DFT results

the cubic HoTl(100)/tetragonal Cu₂CdSiTe₄(001) interface was studied in r2SCAN+rVV10, where its minimum atom–atom distance between film and substrate equals 2.75 Å and its interface dipole barrier equals -1.12 eV.